PBEsol run on ZrRu₃N₄ in Cmmm, external pressure of 6 GPa finished: volume per atom = 9.8 A^3/atom
HSE06 run on MnCN₂ in P6₃/mmc (remark: not the ground state) finished: volume per atom = 11.8 A^3/atom
PBEsol run on PdCuAsO in P4/nmm, +0.75% (001) biaxial strain finished: volume per atom = 16.4 A^3/atom
r²SCAN run on CoFe₆Ni₇ in P4/mmm, external pressure of 1.5 GPa finished: volume per atom = 11.0 A^3/atom